At the DFT (r2SCAN) level, Ru interstitial in a-La2O3 (total charge +2, sample mean over the set of cells) (remark: a learned potential made the glass) shows a strain energy of the glass in the initial state of migration of 1.66 eV.